ThTeF2 (#59) was studied in OFR2, where its mean atomic volume equals 19.0 Å³ per atom. Within mBEEF, Ti2AuAg3 (#99) (lattice fixed to that of Sc2AuAg3) is found to have an average DOS within approximately ±0.2 eV of the Fermi level of 0.631 states/eV per atom, a spin polarisation of the electronic states near the Fermi level of 41.46 % and a largest single-site spin moment (m_max) of 0.832 μ_B. Within hybrid DFT (HSE06), CdNi2Si2 (#139) (remark: doubtful: it includes the strain energy of another functional's geometry) is found to have a ΔEf of -0.16 eV/atom. Within DFT (r2SCAN), Ba2Sr2Zn4Si3Ge (I4mm) is found to have a frequency of the lowest Γ-point optical mode (negative values denote imaginary frequencies) of 66.60 cm^-1. Within hybrid DFT (HSE06), CoSi2 (#140) is found to have an average DOS within approximately ±0.4 eV of the Fermi level of 0.244 states/eV per atom and an ω_max(Γ) of the simulation cell of 443.8 cm^-1. Within vdW-DF-cx, La2PtGa (#38) is found to have an average DOS within approximately ±0.2 eV of the Fermi level of 1.082 states/eV per atom and an average Fermi velocity of 2.464 10⁵ m/s. Within DFT (r2SCAN), Cd5S3Se2 (I-4m2) (-2% uniaxial strain along [001]) (remark: without LO-TO splitting) is found to have a highest-frequency Γ mode without LO–TO splitting of 277 cm^-1. Within DFT (r2SCAN), Ti2Pd3 (#12) is found to have a unit-cell parameter a of 8.784 Å, a unit-cell parameter b of 3.744 Å, a cell parameter along the c axis of 6.268 Å, a theoretical density of 9.042 g/cm³, a mean nearest-neighbor separation of 2.666 Å and an angle between the a and c axes of the conventional cell of 132.3 degrees.